Calculated properties

Within PBEsol+D3(BJ), a neutral Zn vacancy (VZn) (site 2 of 3) in ZnMgSe2 (P3m1) (cell size N_atoms = 36) (remark: doubtful: the moment doesn't fit the electron count, so bands are partly filled on this k-mesh) is found to have a M_tot per cell of 1.747 μB and a largest local magnetic moment (spin contribution) of 0.417 μB.
Within DFT-PBEsol, Bi incorporated on the Te sublattice (BiTe) (4-fold site) in MgBaTe2O7 (Ama2) (1 in every 12 substituted) (remark: doubtful: the cell isn't fully relaxed) is found to have a M_tot per cell of 0.819 μB and a largest local magnetic moment (spin contribution) of 0.117 μB.
Within DFT-r2SCAN, Br substituting for S (site 1 of 3) in BaCaGeS4 (P21/m) (1 in 16) is found to have a M_tot per cell of 1 μB and a largest local magnetic moment (spin contribution) of 0.214 μB.
Within LAK, Hg incorporated on the Al sublattice (HgAl) in AlLiSi2O6 (C222) (1 in every 4 substituted) is found to have a M_tot per cell of 1 μB and a largest local magnetic moment (spin contribution) of 0.205 μB.